PBE run on FeO (Fm-3m), under +1.12% shear between [110] and [001] finished: avg. NN distance rNN = 2.155 Å, minimum first-shell distance around Fe = 2.155 Å, largest Fe–ligand distance in the first coordination shell = 2.155 Å
PBE run on PbSnF8, two-dimensional crystal finished: avg. NN distance rNN = 1.995 Å, vertical height h between the lowest and highest atoms = 3.954 Å, lattice constant a = 6.051 Å, average distance from the Pb site to its 6 nearest neighbors = 2.129 Å
PBE run on Pt2Na (Fd-3m), cell parameters taken from NaAg2 finished: avg. NN distance rNN = 2.998 Å, average distance from the Pt site to its 6 nearest neighbors = 2.835 Å
PBE run on GeSn2SiO8 (C2/m), on the lattice of HfSn2SiO8 finished: avg. NN distance rNN = 1.930 Å, average distance from the Ge site to its 6 nearest neighbors = 1.999 Å